DFT results

When the reactant adduct in the vapor-phase ligand-exchange step HfHCl3 + BH3 → HfH2Cl2 + BH2Cl (spin multiplicity 1) is calculated with ωB97X-D3(BJ), the MBO(H–B) for the additional bond between reactants 1 and 2 is 0.66 and the overall charge on the first reactant's atoms by Hirshfeld (stockholder) partitioning is 0.13 e.
When the reactant adduct in the vapor-phase ligand-exchange step TiH3Br + BH3 → TiH4 + BH2Br (spin multiplicity 1) is calculated with ωB97X-D3(BJ), the MBO(H–B) for the additional bond between reactants 1 and 2 is 0.67 and the overall charge on the first reactant's atoms by Hirshfeld (stockholder) partitioning is 0.09 e.